DFT results

Compound, Space group, Case, Functional, Remark, Result
bare NiAl(110), -, "Sn atom (in ClSn; bonded to Cl, and to Ni of the surface) of reacted SnCl4 (split into Cl3Sn (on Al and Ni) and Cl (on Al and Ni)), coverage 1.08 per nm²", PBEsol ΔSCF on r2SCAN+rVV10 geometries, not checked against measurements; other products may be lower, work-function-corrected Sn 3d5/2 binding energy shift vs. Sn with 4 bonded Cl neighbours in SnCl4 vapour (Φ of the adsorbate-free surface added) -4.32 eV
"gas-phase ligand-exchange intermediate (reactants MoOCl4 + BH3, products MoH(O)Cl3 + BH2Cl)", -, "in the singlet state, with the new bonds and those yet to be cleaved", ωB97X-D3(BJ), -, r_Mo–Cl (bond cleaved in the reaction) 2.67 angstrom; Mayer bond index of the Mo-Cl bond that the reaction cleaves 0.42; r_B–H (bond cleaved in the reaction) 1.38 angstrom; Mayer bond index of the B-H bond that the reaction cleaves 0.41; Mo–H separation for the bond created by the reaction 1.81 angstrom; Mayer bond order for the molybdenum–hydrogen bond established in the course of the reaction 0.51
gas-phase dissociation FeCpH(CO)⁺ (rearranged) → FeCp(CO)⁺ + H, -, -, ωB97M-V//ωB97X-D3(BJ), not checked against measurements; a ground state's spin is unsure, E_diss at 0 K 2.33 eV
monoclinic Ga2O3, -, "N-Cl pair (NO–ClO), charge 0, on the O site with 3 Ga at 1.84 to 1.94 Å and the O site with 4 Ga at 1.87 to 2.07 Å, atom: Cl with 3 Ga at 2.23 to 2.44 Å and 2 O at 2.82 Å, part of the defect", PBEsol ΔSCF on r2SCAN geometries, "such values missed their lab check, which had only other elements", Cl 2p XPS chemical shift vs. Cl on the O site (q = +1) -0.59 eV
the reaction 31 Ni(CH2CHCH2)Cp(g) + 12 SiCl4(g) + 55 H2(g) → Ni31Si12(s) + 31 CpH(g) + 31 CH3CHCH2(g) + 48 HCl(g), -, -, ωB97M-V with measured sublimation enthalpies and rev-vdW-DF2's formation energy of the solid, this method missed its lab check, ΔH_298K for the reaction -33.13 eV
SiCl2I* → SiCl2* + I* on the Si-terminated C54-TiSi2(111) surface, -, -, harmonic transition-state theory on rev-vdW-DF2, this method missed its lab check on barriers, "lg(k_fwd/s⁻¹) at 200 °C 11.6; lg(k_fwd/s⁻¹) at 300 °C 11.7; lg(k_fwd/s⁻¹) at 400 °C 11.8; log10 k_b (s⁻¹ per site, unit coverages) at 300 °C 9.9"
otherwise H-covered Si(001)-2×1 with rebonded SB steps, -, "reaction GeH4(g) → GeH3* + H* (dissociative adsorption) at two neighbouring rebonded atoms at a step's foot (bare Ge and bare Ge), 4.73 nm² cell", RPBE//r2SCAN+rVV10, r2SCAN+rVV10 missed its lab check on barriers, E_a (relative to the adsorbed state) 0.13 eV; transition-state energy relative to the separated reactants 0.07 eV; reverse activation barrier E_a(rev) 1.66 eV
"Mg-doped, O-deficient tetragonal ZrO2 (P42/nmc) with Mg on 6.25% of cation sites and compensating vacancies on 3.12% of O sites", -, "unstressed, disorder represented by a single Zr30Mg2O62 quasirandom cell", HSE06, not checked against measurements, mean electronic dielectric constant 4.59
clean Ir(111), -, "S atom (bonded to 2 O, and to 2 Ir of the surface) of intact adsorbed SO2, at a coverage of 0.98/nm²", PBEsol ΔSCF on r2SCAN+rVV10 geometries, -, "S 2p3/2 BE (vs. E_F, one-point calibration to experiment) 165.10 eV"
reactant complex of the gas-phase ligand exchange WH2Cp2 + AlCl3 → WHCp2Cl + AlHCl2, -, singlet state, ωB97X-D3(BJ), -, r_W–H (bond cleaved in the reaction) 1.72 angstrom; Mayer bond index of the W-H bond that the reaction cleaves 0.69; r_Al–Cl (bond cleaved in the reaction) 2.17 angstrom; Mayer bond index of the Al-Cl bond that the reaction cleaves 1.01; W–Cl separation for the bond created by the reaction 3.89 angstrom; Mayer bond order for the tungsten–chlorine bond established in the course of the reaction 0.00
an O vacancy near the interface of amorphous Al2O3 on amorphous InGa3Zn2O8, -, "0.7 Å into the amorphous Al2O3 from interface 1, total charge 0, reaction: the O vacancy + H2 → 2 H on its cations", r2SCAN+rVV10, one path at one site in one model; the reactants have a lower arrangement; not checked against measurements, energy of the initial state with respect to the neutral site plus free H2 0.88 eV
orthorhombic (Pca2_1) Hf0.5Zr0.5O2(111) ferroelectric capacitor with Ru(0001) electrodes at zero bias, -, "6 cation planes thick, ordered alloy, hcp Ru strained to fit the film, abrupt single-domain model, polarization counted from cubic fluorite, with 1 O added for each outermost cation at its top interface, polarized toward the top interface", PBEsol on r2SCAN+rVV10 geometries, the same calculation in HSE06 missed its lab check, conduction-band offset from the electrode Fermi level (P away from the interface) 1.62 eV; electron Schottky barrier height with polarization pointing toward the interface 2.28 eV; hole barrier Φ_h at the interface with negative bound polarization charge 2.41 eV; p-type Schottky barrier with polarisation pointing towards the interface 1.75 eV
"Mg and Ge co-doped wurtzite GaN (4.17% and 4.17% of cation sites, respectively)", -, "unstressed, disorder represented by a single Ga44Mg2Ge2N48 quasirandom cell", PBEsol, the same calculation in r2SCAN+rVV10 missed its lab check, "ordinary component of the high-frequency dielectric tensor, E ⊥ c 5.82; ε_∞,∥ 6.00"
Mo(CO)6 on the 2×1 reconstructed Ge(100) surface terminated by one H per dimer atom, -, molecularly adsorbed at 0.78 per nm², r2SCAN+rVV10, -, "E_def(surface) 0.00 eV; E_def(adsorbate) 0.01 eV; interaction energy (E_int) of the distorted fragments, adsorbate and surface -0.46 eV; adsorption energy contribution from nonlocal vdW correlation -0.36 eV"
0.5 ML O(3-fold hollow)/Mo(110)-(2×1), -, "surface Mo atom (bonded to 2 O and 10 Mo, and to C of the adsorbate; 1.0 Å below the adsorbate-free surface's top heavy atom) beside intact adsorbed tricarbonyl(1,3-cyclohexadiene)ruthenium, at a coverage of 0.89/nm²", RPBE ΔSCF on r2SCAN+rVV10 geometries, "its lab check passed, but had no case like this; at best metastable, as a reacted form is lower", "Mo 3d5/2 BE (vs. E_F, one-point calibration to experiment) 228.19 eV; Mo 3d5/2 CLS relative to the substrate component 0.29 eV"
AlN(10-10) passivated with one NH2 group on every outermost Al and one H atom on every outermost N, -, "band of the symmetric N-H stretch of hydrogen-bonded NH2 bonded to Al (one mode per cell) at the reacting site after the step N-H* + Hf(NMe2)4 → N-Hf(NMe2)3* + HNMe2, cell area 0.9 nm²", PBEsol, the product may have lower forms, harm. freq. 3292 cm-1
clean Cu(100), -, "ordered monolayer of the thiol C10H5F17S (R-SH → RS* + ½ H2, R = 1H,1H,2H,2H-perfluorodecyl), 2.25 × 10¹⁴ molecules/cm², 1 per cell", r2SCAN+rVV10 on rev-vdW-DF2 geometries, this kind of calculation missed its lab check; without the metal adatoms that real thiolates bind; such changes were mostly too negative, coating-induced work function change -0.92 eV
hydrogen interstitial (H_i) in amorphous In-Zn oxide with In:Zn = 5:1, -, "number of atoms: 174, sample index: 5", r2SCAN, "a learned potential made the glass; the activation energy is too high, to judge by measurements", "long-range diffusion barrier relative to the most stable site, q = +1 1.43 eV"
Os, P63/mmc, "free-standing 4.1 nm thick (0001) film, 19 atomic layers, 300 K, current along [11-20], by projection on atomic spheres", r2SCAN, a lower magnetic state may have been missed, layer-resolved ballistic conductance fraction (layer 1 from the top) 7.4 %; layer-resolved ballistic conductance fraction (layer 2 from the top) 4.7 %; layer-resolved ballistic conductance fraction (layer 3 from the top) 5.1 %; layer-resolved ballistic conductance fraction (layer 4 from the top) 5.1 %; layer-resolved ballistic conductance fraction (layer 5 from the top) 5.0 %; layer-resolved ballistic conductance fraction (layer 6 from the top) 4.9 %
gaseous CH3CHCH2, -, -, ωB97X-D3(BJ), -, dipole moment μ 0.39 D
amorphous In-Ga-Zn oxide (In:Ga:Zn = 2:1:1), -, "99 O atoms, defect-free, quenched sample 2", r2SCAN, not checked against measurements; a learned potential made the glass, "width (standard deviation) of the distribution of initial-state 1s shifts over oxygen atoms 0.35 eV; min. O 1s ΔE_B (initial state, vs. mean) -0.84 eV; highest O 1s binding energy shift from the atoms' average in the initial-state approximation 1.22 eV"
AlMe3 adsorbed on bare α-Al2O3(1-102), -, molecularly adsorbed at 0.82 per nm², RPBE-D3//r2SCAN+rVV10, "not checked against measurements; counts from the monomer, though the vapour can be largely dimers", "adsorption energy, negative when adsorption is favourable -2.20 eV"
clean W(110), -, "reaction [CH3O3S]* + Hf(NMe2)4 → NMe2* + [CH3O3S]Hf(NMe2)3* (Hf(NMe2)4 = tetrakis(dimethylamido)hafnium) at a full inhibitor layer of methanesulfonic acid (bound by MeSO3H → CH3SO3* + ½ H2; 6.1 per nm²), supercell area 1.48 nm², p_gas = 10 Pa", transition-state theory on r2SCAN+rVV10, "not checked against measurements; an inhibitor lifts off the surface, over an unknown barrier; from a constrained structure, not a true saddle; includes a rearrangement of the surface; with estimated vibrations", "log₁₀ of the Arrhenius prefactor for the surface reaction starting from the adsorbed state, in s⁻¹, at 250 °C 8.5; log k (base 10, k in s⁻¹) for the surface reaction from the adsorbed state at 250 °C -61.3"
Hf on In's site with added H near the interface of amorphous Al2O3 on bixbyite In2O3(001), -, 3.7 Å into the bixbyite In2O3 from interface 1, r2SCAN, one site in one model; not checked against measurements, binding energy (positive if bound) relative to interstitial H 7.3 Å into the bixbyite In2O3 (Fermi level at the VBM of bixbyite In2O3) -0.53 eV; binding energy (positive if bound) relative to interstitial H 7.3 Å into the bixbyite In2O3 (Fermi level at mid-gap of bixbyite In2O3) -0.53 eV; binding energy (positive if bound) relative to interstitial H 7.3 Å into the bixbyite In2O3 (Fermi level at the CBM of bixbyite In2O3) -0.53 eV
amorphous 10:1:1 indium-gallium-zinc oxide, -, hydroxyl's O at interstitial H (charge +1), r2SCAN, such values missed their lab check; a learned potential made the glass; some sites aren't minima in HSE06; some sites include a lasting rearrangement of the glass, "15-site mean of the magnitude of C_Q = eQV_zz/h for O-17 5.27 MHz; smallest absolute ¹⁷O NQCC (C_Q) of 15 oxygen sites 3.69 MHz; max abs(C_Q) of ¹⁷O over 15 sites 6.72 MHz; ¹⁷O C_Q magnitude std. dev. (1σ, 15 sites) 0.97 MHz; size of the quadrupole coupling C_Q of ¹⁷O (mean over the 4 sites where it's bonded to 2 In) 5.83 MHz; ¹⁷O C_Q magnitude (mean of the 4 sites with 2 In and 1 Zn neighbors) 4.81 MHz"
ZnInGaO4, R3m, "Cr on In's site, ordered model, neutral, 3 unpaired electrons", r2SCAN, -, distance of the chromium atom from its nominal lattice position 0.01 angstrom
rock salt Al0.67Sc0.33N with P on 8.33% of the anion sites, -, "unstressed, disorder represented by a single Al32Sc16P4N44 quasirandom cell", r2SCAN+rVV10, -, unit-cell volume per cation site 20.13 Å^3
first transition state for cleavage of the Si–O bond in the SiO2 cluster model Si(OSiH3)3-OH by NH2O⁻ in aqueous solution, -, "3 further explicit waters, etchant at 1 mol/L, associative path; at this point: Si-O forms", ωB97M-V/SMD//B3LYP-D4, -, Si(central)–O(leaving) Wiberg index 0.77; IAO charge on the central Si atom 1.89 e; IAO partial charge of the leaving oxygen atom -0.90 e; Wiberg bond order (WBO) of the forming silicon–oxygen bond 0.19
S substituting for Al at the coincidence interface of Al3Sc(111) with Ta-terminated WC-type TaN(0001), -, "substituting for Al 3.6 Å from the interface plane, one solute atom per 0.87 nm², matched at 1:4 surface cells, rotated by 0°, TaN strained by -1.6% and -1.6%", r2SCAN, "not checked against measurements; an idealized interface, with no sites tried inside the TaN", E_seg relative to a substitutional site in bulk Al3Sc (negative if bound) -0.33 eV
tetragonal (P42/nmc) Hf0.5Zr0.5O2 with B on 12.5% of the cation sites and compensating vacancies on 3.12% of the O sites, -, "stress-free, one quasi-random Hf14Zr14B4O62 cell", r2SCAN+rVV10, "not checked against measurements; the tetragonal cell is distorted, and is tetragonal only on average", shortest pseudocubic lattice parameter 4.961 angstrom; intermediate edge length of the pseudocubic cell 4.998 angstrom; longest pseudocubic axis 5.253 angstrom
gaseous [GaCl2(OAc)]2, -, -, PBE0-D3(BJ), -, "shortest center-to-ligand Ga-Cl distance 2.117 angstrom; r_max(Ga–Cl), central atom to ligand 2.135 angstrom; shortest center-to-ligand Ga-O distance 1.895 angstrom; r_max(Ga–O), central atom to ligand 1.905 angstrom; intrinsic atomic orbital charge on the central Ga 0.96 e; Bader partial charge on the Ga centre 1.82 e"
"Ti–La pair (neutral atoms, isolated)", -, "screened-to-unscreened ratio of the internuclear potential, for the lowest state found", scalar-relativistic r2SCAN, not checked against measurements; r2SCAN's free Ti atom has a configuration that isn't the lowest in CCSD(T); r2SCAN's free La atom has a configuration that isn't the lowest in CCSD(T), screening function χ at an internuclear separation of 1 Å 0.00882; screening function χ at an internuclear separation of 1.1 Å 0.00620; screening function χ at an internuclear separation of 1.2 Å 0.00442; screening function χ at an internuclear separation of 1.3 Å 0.00311; screening function χ at an internuclear separation of 1.4 Å 0.00213; screening function χ at an internuclear separation of 1.5 Å 0.00141